{"compound": "WTaSe2Te2", "space_group": "P3m1", "system": "Cl substituting for Se (next to 3 W), 1 in 8", "method": "PET-OMat-S (machine-learned potential)", "remark": "doubtful: it includes the strain energy of another functional's geometry", "substitution energy [eV]": 0.55}
{"compound": "InI", "space_group": "Cmcm", "system": "Te substituting for I, 1 in 12", "method": "MACE-MPA-0 (machine-learned potential)", "remark": "doubtful: it includes the strain energy of another functional's geometry", "substitution energy [eV]": 1.19}
{"compound": "TiGaAl", "space_group": "I-4m2", "system": "Sn replacing Al (Sn_Al) (next to 8 Al and 4 Ti), substitution level 1/8", "method": "LDA", "remark": "doubtful: it includes the strain energy of another functional's geometry", "substitution energy [eV]": 0.93}
{"compound": "In2GaSb3", "space_group": "Cm", "system": "Cd replacing Ga (Cd_Ga), substitution level 1/5", "method": "PBEsol", "remark": "doubtful", "substitution energy [eV]": 0.43}
{"compound": "WTi3C4", "space_group": "R-3m", "system": "Hf replacing Ti (Hf_Ti) (site 2 of 2), substitution level 1/12", "method": "r²SCAN", "remark": "doubtful: it includes the strain energy of another functional's geometry", "substitution energy [eV]": 0.09}
{"compound": "BaAlSiH", "space_group": "P3m1", "system": "Ti substituting for Al, under +0.5% of biaxial strain in the (0001) plane (on the ordered crystal's own axes), 1 in 9", "method": "LAK", "remark": "doubtful: it includes the strain energy of another functional's geometry", "substitution energy [eV]": 1.23}
{"compound": "Ta2WMoC4", "space_group": "C2", "system": "S replacing C (S_C) (next to 2 Mo, 3 Ta and 1 W), substitution level 1/12", "method": "PBEsol", "substitution energy [eV]": -1.22}
{"compound": "B1 PbS", "system": "P replacing S (P_S), substitution level 1/16", "method": "PET-OMat-S (machine-learned potential)", "substitution energy [eV]": 1.62}
{"compound": "TaMoSe3Te", "space_group": "P3m1", "system": "I replacing Te (I_Te), substitution level 1/4", "method": "PET-OMat-S (machine-learned potential)", "remark": "doubtful: it includes the strain energy of another functional's geometry", "substitution energy [eV]": -0.15}
{"compound": "β-MoSi2", "space_group": "P6_222", "system": "Sb replacing Si (Sb_Si), substitution level 1/18", "method": "r²SCAN", "substitution energy [eV]": 3.11}
{"compound": "In2SeS", "space_group": "R3m", "system": "Sb replacing S (Sb_S) (site 1 of 2), substitution level 1/8", "method": "optB86b-vdW", "remark": "doubtful: it includes the strain energy of another functional's geometry", "substitution energy [eV]": 2.15}
{"compound": "SiGe7", "space_group": "Amm2", "system": "C replacing Ge (C_Ge) (site 4 of 5), substitution level 1/28", "method": "rSCAN", "remark": "doubtful: it includes the strain energy of another functional's geometry", "substitution energy [eV]": 2.19}